DFT results

Crystal & Space group & System & Method & Result \\
\hline
BaSrIn$_2$Se$_5$ & Cmc2$_1$ & - & r2SCAN meta-GGA & magnetic moment 0.00 μ_B/atom \\
Mo3Mn & P4/mmm & (212) surface & r2SCAN meta-GGA & E$_{vac}$ − E$_F$ 4.06 eV \\
Ti$_2$WO$_6$ & P4$_2$/mnm & - & r2SCAN+U & largest atom-resolved magnetic moment 0.88 Bohr magnetons; magnetisation μ$_{0M}$ 0.00 T; energy gain of the FM state over the most stable alternative spin configuration -8 meV per magnetic atom \\
Li$_3$O & Fd$\bar{3}$m & - & r2SCAN meta-GGA & magnetic moment 0.00 μ_B/atom \\
Y$_4$SbO$_4$I & C2/m & (100) surface & r2SCAN meta-GGA & ionization potential 4.91 eV \\
Cs5CuGe2S8 & Immm & - & r2SCAN meta-GGA & magnetic moment 0.00 μ_B/atom \\
CuHfVO$_5$ & P$\bar{1}$ & - & r2SCAN meta-GGA & formation energy -2.57 eV atom⁻¹ \\
strontium zirconate & P6$_3$/mmc & - & DD-r2SCANH with spin-orbit coupling & calculated band gap 4.10 eV \\